orthorhombic TiMo [Cmmm], [100], [010] shear strain component = +1.2%
functional: PBEsol
average nearest-neighbor distance: 2.639 Å
min. Ti–1NN distance: 2.639 Å
maximum first-shell bond length around titanium: 3.139 Å

hexagonal MoRu₃ [P6₃/mmc], biaxially strained by +3% in the (0001) plane, cell otherwise fixed
functional: r²SCAN
average nearest-neighbor distance: 2.702 Å
min. Ru–1NN distance: 2.702 Å
maximum first-shell bond length around ruthenium: 2.822 Å